PET-OMAD-S (machine-learned potential) predicts that hexagonal Sc2WB6 (P6/mmm, No. 191) has an elastic constant C44 of 219.4 GPa, an isotropic Poisson ratio (VRH) of 0.140, a longitudinal sound speed in the polycrystalline material of 8.568 km/s, a shear sound speed (polycrystalline) of 5.544 km/s and a Debye temperature from elastic constants of 867.0 K.

PET-OMAD-S (machine-learned potential) predicts that tetragonal MgLi2SiSe4 (I-42m, No. 121) has an elastic constant C44 of 16.29 GPa, an isotropic Poisson ratio (VRH) of 0.323, a longitudinal sound speed in the polycrystalline material of 4.072 km/s, a shear sound speed (polycrystalline) of 2.082 km/s and a Debye temperature from elastic constants of 244.0 K.

PET-OMAD-S (machine-learned potential) gives KAlS2 (R-3m) an elastic constant C44 of 32.92 GPa, an isotropic Poisson ratio (VRH) of 0.234, a longitudinal sound speed in the polycrystalline material of 6.177 km/s, a shear sound speed (polycrystalline) of 3.642 km/s and a Debye temperature from elastic constants of 442.0 K.

EAM (force field) gives Co2AgAl (P3m1) an elastic constant C44 of 41.45 GPa, an isotropic Poisson ratio (VRH) of 0.344, a longitudinal sound speed in the polycrystalline material of 5.049 km/s, a shear sound speed (polycrystalline) of 2.462 km/s and a Debye temperature from elastic constants of 341.5 K.